DFT results

PBEsol predicts that LuMgPO in R-3m (remark: without LO-TO splitting) has a maximum zone-center phonon frequency (no LO-TO splitting) of 500 cm⁻¹. PBEsol gives hR24-WB3 an enthalpy of formation of -0.33 eV per atom. r2SCAN predicts that Mo2Ag2Cu in I4mm has a DOS near E_F (about ±0.2 eV) of 0.653 states/eV per atom. PBEsol predicts that YTiPt4Al2 in No. 187 has a volume of 17.0 Å3/atom. r2SCAN gives InAl2N3 in No. 156 a unit cell dimension a of 3.238 Å, a c of 15.93 Å, a mass density of 4.840 g/cm^3, a mean nearest-neighbour distance of 1.920 Å, a d_min(In–first shell) of 2.076 Å and a longest In–neighbour distance in the first coordination sphere of 2.188 Å. SCAN predicts that Li2SiF6 in No. 162 (on the lattice of Li2TiF6) has a computed lowest direct band-gap energy E_dir of 9.051 eV. PET-MAD-S 1.6 (machine-learned potential) gives Sc2HfIr2 in No. 164 an enthalpy of formation of -0.94 eV per atom. r2SCAN+SOC gives BaNiPF in No. 129 (+1.6% biaxial strain in the (001) plane) a volume of 19.0 Å3/atom. r2SCAN predicts that AlBAsSb in No. 25 (-1% biaxial strain in the (001) plane) has a longest As–neighbour distance in the first coordination sphere of 2.423 Å and an ε_⊥ (normal to the (001) plane) of 0.650 %. HSE06 gives LaRh2P2 in No. 139 a computed bandgap of 0.00 eV. HSE06 predicts that ScNi2Zn in No. 71 has a volume of 13.6 Å3/atom. OFR2 predicts that A15 Nb3Ge in No. 223 (+3% uniaxial strain along [001]) (remark: doubtful) has an elastic strain energy of 4.173 meV/atom. BEEF-vdW gives Cu2CdPbSTe3 in Cm (on the lattice of Cu2CdGeSTe3) a DOS near E_F (about ±0.2 eV) of 0.200 states/eV per atom. HISS gives Pd2PtSn in No. 123 (-4.5% biaxial strain in the (001) plane, other dimensions held) (remark: without LO-TO splitting) a maximum zone-center phonon frequency (no LO-TO splitting) of 261 cm⁻¹. r2SCAN predicts that CaAgZn2 in No. 166 has an in-plane ρ_0 × λ (⊥ c) of 9.716 10⁻¹⁶ Ω m² and a (ρλ)_c of 17.14 10⁻¹⁶ Ω m². PET-MAD-S 1.6 (machine-learned potential) gives LuRuIn5 in No. 123 a volume of 22.3 Å3/atom.